First-principles data

compound	case	method	remark	result
V_O + N near the interface of amorphous SiO₂ on single-layer MoS₂	1.8 Å into the a-SiO₂ from interface 1	HISS	one site in one model; the same calculation in HSE06 missed its lab check	transition level above valence band of monolayer MoS2 (0/-1) 1.28 eV
O vacancy near the interface of amorphous HfO₂ on one-layer MoS₂	distance to interface 2 = 3.0 Å, in a-HfO₂, Hf coordination number 4	r²SCAN+rVV10	one site in one model; one charge is only metastable; a nearby site is lower; a lower state of another sort isn't counted; a lower structure may be missing; the same calculation in HSE06 missed its lab check	transition level above valence band of monolayer MoS2 (+2/+1) 2.24 eV
S on O's site near the interface of amorphous Al2O3 on monolayer MoS2	3.6 Å into the amorphous Al2O3 from interface 1, at a site bonded to 3 Al	r²SCAN+rVV10	one site in one model; a metastable level in HSE06; includes a wider rearrangement of the stack; not converged with the cell's size; the same calculation in HSE06 missed its lab check	transition level above valence band of monolayer MoS2 (+2/+1) 0.65 eV